## Mg3FeRh4 (Pmmm)
r2SCAN results
EFG Vzz (Fe): 1.61 ×10²¹ V/m²
EFG asymmetry (Fe): 0.68

## Sc5ZrC4 (C2/m)
r2SCAN results
EFG Vzz (Zr): -1.33 ×10²¹ V/m²
EFG asymmetry (Zr): 0.33
absolute value of eQV_zz/h at the zirconium nucleus: 5.64 MHz
maximum zirconium nuclear quadrupole resonance (NQR) frequency: 1.66 MHz

## ZnNi2Se3 (P-3m1)
r2SCAN results
EFG Vzz (Zn): -2.64 ×10²¹ V/m²
EFG asymmetry (Zn): 0.00
absolute value of eQV_zz/h at the zinc nucleus: 7.78 MHz
maximum zinc nuclear quadrupole resonance (NQR) frequency: 2.33 MHz
EFG Vzz (Se): -5.45 ×10²¹ V/m²
EFG asymmetry (Se): 0.43

## Ba2Mg2Ga (C2/c)
r2SCAN results
EFG Vzz (Ba): 4.68 ×10²¹ V/m²
EFG asymmetry (Ba): 0.75
absolute value of eQV_zz/h at the barium nucleus: 26.7 MHz
maximum barium nuclear quadrupole resonance (NQR) frequency: 14.5 MHz
EFG Vzz (Mg): 1.28 ×10²¹ V/m²
EFG asymmetry (Mg): 0.50

## CuZn2InSe4 (I-42m)
r2SCAN results
EFG Vzz (Cu): -0.056 ×10²¹ V/m²
EFG asymmetry (Cu): 0.00
absolute value of eQV_zz/h at the copper nucleus: 0.300 MHz
maximum copper nuclear quadrupole resonance (NQR) frequency: 0.150 MHz
EFG Vzz (Zn): 0.46 ×10²¹ V/m²
EFG asymmetry (Zn): 0.00

## Zr2AsN (P6_3/mmc)
r2SCAN results
EFG Vzz (Zr): -0.29 ×10²¹ V/m²
EFG asymmetry (Zr): 0.00
absolute value of eQV_zz/h at the zirconium nucleus: 1.25 MHz
maximum zirconium nuclear quadrupole resonance (NQR) frequency: 0.374 MHz
EFG Vzz (As): -1.53 ×10²¹ V/m²
EFG asymmetry (As): 0.00

## Cs6I2Br3 (C2/m)
r2SCAN+rVV10 results
EFG Vzz (I): 1.09 ×10²¹ V/m²
EFG asymmetry (I): 0.03
absolute value of eQV_zz/h at the iodine nucleus: 18.1 MHz
maximum iodine nuclear quadrupole resonance (NQR) frequency: 5.43 MHz

## CaTi2Ir2 (I4/mmm)
r2SCAN results
EFG Vzz (Ca): 1.63 ×10²¹ V/m²
EFG asymmetry (Ca): 0.00
absolute value of eQV_zz/h at the calcium nucleus: 1.60 MHz
maximum calcium nuclear quadrupole resonance (NQR) frequency: 0.344 MHz
EFG Vzz (Ti): 3.50 ×10²¹ V/m²
EFG asymmetry (Ti): 0.00

## ordered K0.5Li0.5PuTe2 (Cmcm)
r2SCAN+rVV10 results
EFG Vzz (K): 0.74 ×10²¹ V/m²
EFG asymmetry (K): 0.28
absolute value of eQV_zz/h at the potassium nucleus: 1.08 MHz
maximum potassium nuclear quadrupole resonance (NQR) frequency: 0.550 MHz
EFG Vzz (Li): -0.046 ×10²¹ V/m²
EFG asymmetry (Li): 0.64

## Sr2ScIrO6 (C2/m)
r2SCAN results
EFG Vzz (Sr): -2.26 ×10²¹ V/m²
EFG asymmetry (Sr): 0.51
absolute value of eQV_zz/h at the strontium nucleus: 16.7 MHz
maximum strontium nuclear quadrupole resonance (NQR) frequency: 2.72 MHz
EFG Vzz (Sc): 0.34 ×10²¹ V/m²
EFG asymmetry (Sc): 0.58

## C36H36Fe2O2S2Sn (P1)
r2SCAN+rVV10 results
EFG Vzz (Sn): 12.6 ×10²¹ V/m²
EFG asymmetry (Sn): 0.83

## LaAg2CuF8 (P-1)
r2SCAN+U results
EFG Vzz (Ag): 9.12 ×10²¹ V/m²
EFG asymmetry (Ag): 0.22
EFG Vzz (La): 5.77 ×10²¹ V/m²
EFG asymmetry (La): 0.82
absolute value of eQV_zz/h at the lanthanum nucleus: 28.8 MHz
maximum lanthanum nuclear quadrupole resonance (NQR) frequency: 5.72 MHz

## AgBSe2 (P-1)
r2SCAN+rVV10 results
EFG Vzz (Ag): 11.8 ×10²¹ V/m²
EFG asymmetry (Ag): 0.16
EFG Vzz (B): 2.23 ×10²¹ V/m²
EFG asymmetry (B): 0.33
absolute value of eQV_zz/h at the boron nucleus: 2.19 MHz
maximum boron nuclear quadrupole resonance (NQR) frequency: 1.11 MHz

## Li2CeCl6 (P-31c)
r2SCAN+rVV10 results
EFG Vzz (Ce): 7.40 ×10²¹ V/m²
EFG asymmetry (Ce): 0.00
EFG Vzz (Cl): 2.48 ×10²¹ V/m²
EFG asymmetry (Cl): 0.38
absolute value of eQV_zz/h at the chlorine nucleus: 4.89 MHz
maximum chlorine nuclear quadrupole resonance (NQR) frequency: 2.50 MHz

## Sc3Ru3Ge2P (P-62m)
r2SCAN results
EFG Vzz (P): -0.74 ×10²¹ V/m²
EFG asymmetry (P): 0.00

## ordered LiBa0.5Sr0.5H3 (Fm-3m)
r2SCAN results
EFG Vzz (Li): 0.00 ×10²¹ V/m²
EFG Vzz (Ba): 0.00 ×10²¹ V/m²
EFG Vzz (Sr): 0.00 ×10²¹ V/m²
EFG Vzz (H): 0.137 ×10²¹ V/m²
EFG asymmetry (H): 0.43
absolute value of eQV_zz/h at the hydrogen nucleus: 0.0094 MHz

## SrPtAuAl2 (P4/nmm)
r2SCAN results
EFG Vzz (Sr): 2.58 ×10²¹ V/m²
EFG asymmetry (Sr): 0.00
absolute value of eQV_zz/h at the strontium nucleus: 19.0 MHz
maximum strontium nuclear quadrupole resonance (NQR) frequency: 3.17 MHz

## Pd6AlSb2 (P-62m)
r2SCAN results
EFG Vzz (Al): -0.34 ×10²¹ V/m²
EFG asymmetry (Al): 0.00
absolute value of eQV_zz/h at the aluminum nucleus: 1.20 MHz
maximum aluminum nuclear quadrupole resonance (NQR) frequency: 0.359 MHz
EFG Vzz (Sb): 13.7 ×10²¹ V/m²
EFG asymmetry (Sb): 0.00

## La5Ir3Al2 (I2_13)
r2SCAN results
EFG Vzz (Al): 2.28 ×10²¹ V/m²
EFG asymmetry (Al): 0.00
absolute value of eQV_zz/h at the aluminum nucleus: 8.08 MHz
maximum aluminum nuclear quadrupole resonance (NQR) frequency: 2.42 MHz

## LiInZrSe3 (Cmcm)
r2SCAN results
EFG Vzz (Li): -0.101 ×10²¹ V/m²
EFG asymmetry (Li): 0.15
absolute value of eQV_zz/h at the lithium nucleus: 0.098 MHz
maximum lithium nuclear quadrupole resonance (NQR) frequency: 0.049 MHz
EFG Vzz (In): -3.78 ×10²¹ V/m²
EFG asymmetry (In): 0.34

## C4H12N2O6V2 (P2_1/c)
r2SCAN+U+rVV10 results
EFG Vzz (N): -2.71 ×10²¹ V/m²
EFG asymmetry (N): 0.66
absolute value of eQV_zz/h at the nitrogen nucleus: 1.34 MHz
maximum nitrogen nuclear quadrupole resonance (NQR) frequency: 1.23 MHz
EFG Vzz (V): -3.72 ×10²¹ V/m²
EFG asymmetry (V): 0.42

## SrLaMnFeO6 (Pmma)
r2SCAN+U results
EFG Vzz (Mn): 3.23 ×10²¹ V/m²
EFG asymmetry (Mn): 0.07
absolute value of eQV_zz/h at the manganese nucleus: 25.8 MHz
maximum manganese nuclear quadrupole resonance (NQR) frequency: 7.72 MHz
EFG Vzz (Fe): -4.10 ×10²¹ V/m²
EFG asymmetry (Fe): 0.07

## YInSn2Br8 (P2/m)
r2SCAN+rVV10 results
EFG Vzz (Sn): -4.14 ×10²¹ V/m²
EFG asymmetry (Sn): 0.30

## C12H18CdN10O10P2 (P-1)
r2SCAN+rVV10 results
EFG Vzz (Cd): -4.39 ×10²¹ V/m²
EFG asymmetry (Cd): 0.41
EFG Vzz (P): -4.45 ×10²¹ V/m²
EFG asymmetry (P): 0.45